Computed values

Crystal & Symmetry & Functional & Result \\
\hline
monoclinic AsBiSb2Sr6 & P2_1/c & r2SCAN+rVV10 & nearest-neighbour Sr–As distance 3.02 Å; nearest-neighbour Sr–Bi distance 3.24 Å; nearest-neighbour Sr–Sb distance 3.30 Å \\
orthorhombic Au2CuGa & Amm2 & r²SCAN & nearest-neighbour Cu–Ga distance 2.51 Å; nearest-neighbour Au–Ga distance 2.71 Å \\